Simulation summary

formula; symmetry; case; theory; calculated smallest direct gap [eV]
lithium silver bromide Li₄AgBr₅; I4/mmm; at 2 GPa; DFT (PBEsol); 3.331
yttrium indium aluminum nitride YInAl₂N₄; Cm; on the lattice of YInGa2N4; HSE06@PBE; 2.329